First-principles data

At the r2SCAN+U shifted to the HSE06 gap level, Ba2FeInO5 [Cmc2_1] shows a refractive index n (λ → ∞) of 1.99, an electronic dielectric constant of 3.95, a refractive index at a wavelength of 589 nm of 2.04, a birefringence in the long-wavelength limit of 0.053, a refractive-index anisotropy at 589 nm of 0.057 and a constringence of 25.
According to r2SCAN shifted to the HSE06 gap, SrAuF4 [I4/mcm] has a refractive index n (λ → ∞) of 1.63, an electronic dielectric constant of 2.66, a refractive index at a wavelength of 589 nm of 1.66, a birefringence in the long-wavelength limit of 0.070, a refractive-index anisotropy at 589 nm of 0.097 and a constringence of 17.
At the r2SCAN+rVV10 shifted to the HSE06 gap level, Rb2CaYbSb2 [P-4m2] shows a refractive index n (λ → ∞) of 2.31, an electronic dielectric constant of 5.35, a refractive index at a wavelength of 589 nm of 2.63, a birefringence in the long-wavelength limit of 0.054, a refractive-index anisotropy at 589 nm of 0.128 and a lowest photon energy with direct absorption coefficient α_dir ≥ 1 μm⁻¹ of 1.97 eV.
According to r2SCAN shifted to the HSE06 gap, RbB3N2H12 [P21/c] has a refractive index n (λ → ∞) of 1.55, an electronic dielectric constant of 2.40, a refractive index at a wavelength of 589 nm of 1.56, a birefringence in the long-wavelength limit of 0.019, a refractive-index anisotropy at 589 nm of 0.021 and a constringence of 57.
According to r2SCAN+rVV10 shifted to the HSE06 gap, C7H5FO3 [P21/c] has a refractive index n (λ → ∞) of 1.79, an electronic dielectric constant of 3.20, a refractive index at a wavelength of 589 nm of 1.85, a birefringence in the long-wavelength limit of 0.287, a refractive-index anisotropy at 589 nm of 0.317 and a constringence of 17.
According to r2SCAN+rVV10 shifted to the HSE06 gap, CS2 [Cmce] has a refractive index n (λ → ∞) of 2.11, an electronic dielectric constant of 4.44, a refractive index at a wavelength of 589 nm of 2.24, a birefringence in the long-wavelength limit of 0.706, a refractive-index anisotropy at 589 nm of 0.864 and a constringence of 11.
At the r2SCAN shifted to the HSE06 gap level, SrAg3Ti4O12 [Im-3] shows a refractive index n (λ → ∞) of 2.72, an electronic dielectric constant of 7.42, a refractive index at a wavelength of 589 nm of 4.38, a lowest photon energy with direct absorption coefficient α_dir ≥ 1 μm⁻¹ of 2.00 eV, a calculated blueshift of the absorption onset from the bandgap of 0.32 eV and a lowest photon energy with direct absorption coefficient α_dir ≥ 10 μm⁻¹ of 2.05 eV.
According to r2SCAN+rVV10 shifted to the HSE06 gap, CsRbCdCl4 [I4mm] has a refractive index n (λ → ∞) of 1.68, an electronic dielectric constant of 2.82, a refractive index at a wavelength of 589 nm of 1.70, a birefringence in the long-wavelength limit of 0.006, a refractive-index anisotropy at 589 nm of 0.007 and a constringence of 39.
According to r2SCAN+U+rVV10 shifted to the HSE06 gap, KMgNiCl6 [C2] has a refractive index n (λ → ∞) of 2.02, an electronic dielectric constant of 4.09, a refractive index at a wavelength of 589 nm of 1.28, a birefringence in the long-wavelength limit of 0.536, a refractive-index anisotropy at 589 nm of 0.659 and a lowest photon energy with direct absorption coefficient α_dir ≥ 1 μm⁻¹ of 1.48 eV.
At the r2SCAN+rVV10 shifted to the HSE06 gap level, LaBiTe [Pnma] shows a refractive index n (λ → ∞) of 4.04, an electronic dielectric constant of 16.3, a refractive index at a wavelength of 589 nm of 4.84, a birefringence in the long-wavelength limit of 0.599, a refractive-index anisotropy at 589 nm of 1.398 and a lowest photon energy with direct absorption coefficient α_dir ≥ 1 μm⁻¹ of 1.06 eV.
At the r2SCAN shifted to the HSE06 gap level, RaCuScS3 [Cmcm] shows a refractive index n (λ → ∞) of 2.53, an electronic dielectric constant of 6.38, a refractive index at a wavelength of 589 nm of 2.75, a birefringence in the long-wavelength limit of 0.152, a refractive-index anisotropy at 589 nm of 0.210 and a lowest photon energy with direct absorption coefficient α_dir ≥ 1 μm⁻¹ of 2.45 eV.
According to r2SCAN+rVV10 shifted to the HSE06 gap, Sc2BrCl2 [C2/m] has a refractive index n (λ → ∞) of 2.63, an electronic dielectric constant of 6.91, a refractive index at a wavelength of 589 nm of 1.63, a birefringence in the long-wavelength limit of 0.090, a refractive-index anisotropy at 589 nm of 0.716 and a lowest photon energy with direct absorption coefficient α_dir ≥ 1 μm⁻¹ of 1.23 eV.
At the r2SCAN+rVV10 shifted to the HSE06 gap level, GaGe3Cl7 [C2/m] shows a refractive index n (λ → ∞) of 2.37, an electronic dielectric constant of 5.60, a refractive index at a wavelength of 589 nm of 2.51, a birefringence in the long-wavelength limit of 0.169, a refractive-index anisotropy at 589 nm of 0.242 and a constringence of 12.
At the r2SCAN+rVV10 shifted to the HSE06 gap level, K2Pu2SnS6 [C2/m] shows a refractive index n (λ → ∞) of 2.51, an electronic dielectric constant of 6.29, a refractive index at a wavelength of 589 nm of 2.27, a birefringence in the long-wavelength limit of 0.620, a refractive-index anisotropy at 589 nm of 0.520 and a lowest photon energy with direct absorption coefficient α_dir ≥ 1 μm⁻¹ of 1.44 eV.
At the r2SCAN+rVV10 shifted to the HSE06 gap level, Pa2BrCl8 [C2/m] shows a refractive index n (λ → ∞) of 2.17, an electronic dielectric constant of 4.72, a refractive index at a wavelength of 589 nm of 1.79, a birefringence in the long-wavelength limit of 0.839, a refractive-index anisotropy at 589 nm of 0.468 and a lowest photon energy with direct absorption coefficient α_dir ≥ 1 μm⁻¹ of 0.85 eV.
At the r2SCAN+rVV10 shifted to the HSE06 gap level, K3AuH2 [P21/m] shows a refractive index n (λ → ∞) of 1.96, an electronic dielectric constant of 3.84, a refractive index at a wavelength of 589 nm of 2.14, a birefringence in the long-wavelength limit of 0.096, a refractive-index anisotropy at 589 nm of 0.196 and a constringence of 5.8.
According to r2SCAN+rVV10 shifted to the HSE06 gap, LaNiI [P-3m1] has a refractive index n (λ → ∞) of 4.89, an electronic dielectric constant of 24.0, a refractive index at a wavelength of 589 nm of 2.48, a birefringence in the long-wavelength limit of 2.292, a refractive-index anisotropy at 589 nm of 1.612 and a lowest photon energy with direct absorption coefficient α_dir ≥ 1 μm⁻¹ of 0.42 eV.
According to r2SCAN+rVV10 shifted to the HSE06 gap, C10H10N2O4 [P2_1/c] has a refractive index n (λ → ∞) of 1.69, an electronic dielectric constant of 2.86, a refractive index at a wavelength of 589 nm of 1.74, a birefringence in the long-wavelength limit of 0.283, a refractive-index anisotropy at 589 nm of 0.346 and a constringence of 19.
According to r2SCAN shifted to the HSE06 gap, LiSrN [P4_2/mmc] has a refractive index n (λ → ∞) of 2.34, an electronic dielectric constant of 5.47, a refractive index at a wavelength of 589 nm of 2.72, a birefringence in the long-wavelength limit of 0.167, a refractive-index anisotropy at 589 nm of 0.465 and a lowest photon energy with direct absorption coefficient α_dir ≥ 1 μm⁻¹ of 2.01 eV.
At the r2SCAN+U shifted to the HSE06 gap level, NaLiUCl6 [P-31c] shows a refractive index n (λ → ∞) of 1.72, an electronic dielectric constant of 2.97, a refractive index at a wavelength of 589 nm of 1.75, a birefringence in the long-wavelength limit of 0.024, a refractive-index anisotropy at 589 nm of 0.027 and a constringence of 35.
At the r2SCAN+rVV10 shifted to the HSE06 gap level, Rb2Mg2BiSb [P4mm] shows a refractive index n (λ → ∞) of 2.80, an electronic dielectric constant of 7.85, a refractive index at a wavelength of 589 nm of 3.39, a birefringence in the long-wavelength limit of 0.113, a refractive-index anisotropy at 589 nm of 0.058 and a lowest photon energy with direct absorption coefficient α_dir ≥ 1 μm⁻¹ of 1.52 eV.
According to r2SCAN shifted to the HSE06 gap, Na2TlGdO4 [Fmmm] has a refractive index n (λ → ∞) of 2.05, an electronic dielectric constant of 4.20, a refractive index at a wavelength of 589 nm of 2.17, a birefringence in the long-wavelength limit of 0.023, a refractive-index anisotropy at 589 nm of 0.031 and a lowest photon energy with direct absorption coefficient α_dir ≥ 1 μm⁻¹ of 2.35 eV.
At the r2SCAN+rVV10 shifted to the HSE06 gap level, C10H13NO [P2_1] shows a refractive index n (λ → ∞) of 1.69, an electronic dielectric constant of 2.86, a refractive index at a wavelength of 589 nm of 1.73, a birefringence in the long-wavelength limit of 0.158, a refractive-index anisotropy at 589 nm of 0.178 and a constringence of 26.
At the r2SCAN shifted to the HSE06 gap level, Ca2HfH8 [Imm2] shows a refractive index n (λ → ∞) of 2.24, an electronic dielectric constant of 5.04, a refractive index at a wavelength of 589 nm of 2.36, a birefringence in the long-wavelength limit of 0.078, a refractive-index anisotropy at 589 nm of 0.101 and a constringence of 14.
According to r2SCAN+rVV10 shifted to the HSE06 gap, SrCaMgSbAs [Cmc2_1] has a refractive index n (λ → ∞) of 2.86, an electronic dielectric constant of 8.18, a refractive index at a wavelength of 589 nm of 3.41, a birefringence in the long-wavelength limit of 0.060, a refractive-index anisotropy at 589 nm of 0.132 and a lowest photon energy with direct absorption coefficient α_dir ≥ 1 μm⁻¹ of 2.19 eV.
At the r2SCAN shifted to the HSE06 gap level, SrRuO4Cl [P-1] shows a refractive index n (λ → ∞) of 2.07, an electronic dielectric constant of 4.28, a refractive index at a wavelength of 589 nm of 1.91, a birefringence in the long-wavelength limit of 0.163, a refractive-index anisotropy at 589 nm of 0.471 and a lowest photon energy with direct absorption coefficient α_dir ≥ 1 μm⁻¹ of 1.64 eV.
According to r2SCAN+U shifted to the HSE06 gap, BaLa3Ti4O12 [P1] has a refractive index n (λ → ∞) of 2.43, an electronic dielectric constant of 5.92, a refractive index at a wavelength of 589 nm of 1.64, a birefringence in the long-wavelength limit of 0.131, a refractive-index anisotropy at 589 nm of 0.931 and a lowest photon energy with direct absorption coefficient α_dir ≥ 1 μm⁻¹ of 1.68 eV.
According to r2SCAN+rVV10 shifted to the HSE06 gap, Na3LuBr6 [P-31c] has a refractive index n (λ → ∞) of 1.76, an electronic dielectric constant of 3.08, a refractive index at a wavelength of 589 nm of 1.79, a birefringence in the long-wavelength limit of 0.011, a refractive-index anisotropy at 589 nm of 0.012 and a constringence of 32.
At the r2SCAN+rVV10 shifted to the HSE06 gap level, RbKMnSe2S [C2/m] shows a refractive index n (λ → ∞) of 2.63, an electronic dielectric constant of 6.93, a refractive index at a wavelength of 589 nm of 2.67, a birefringence in the long-wavelength limit of 0.591, a refractive-index anisotropy at 589 nm of 1.339 and a lowest photon energy with direct absorption coefficient α_dir ≥ 1 μm⁻¹ of 1.03 eV.
At the r2SCAN shifted to the HSE06 gap level, Cs2RbAmF6 [R-3m] shows a refractive index n (λ → ∞) of 1.44, an electronic dielectric constant of 2.08, a refractive index at a wavelength of 589 nm of 1.45, a birefringence in the long-wavelength limit of 0.008, a refractive-index anisotropy at 589 nm of 0.008 and a constringence of 88.
According to r2SCAN+rVV10 shifted to the HSE06 gap, C4H16Cl2N8NiS4 [I4] has a refractive index n (λ → ∞) of 1.78, an electronic dielectric constant of 3.16, a refractive index at a wavelength of 589 nm of 1.81, a birefringence in the long-wavelength limit of 0.047, a refractive-index anisotropy at 589 nm of 0.054 and a constringence of 30.
At the r2SCAN shifted to the HSE06 gap level, ZnMnCr4Se8 [F-43m] shows a refractive index n (λ → ∞) of 2.98, an electronic dielectric constant of 8.91, a refractive index at a wavelength of 589 nm of 3.76, a lowest photon energy with direct absorption coefficient α_dir ≥ 1 μm⁻¹ of 1.99 eV, a calculated blueshift of the absorption onset from the bandgap of 0.78 eV and a lowest photon energy with direct absorption coefficient α_dir ≥ 10 μm⁻¹ of 2.21 eV.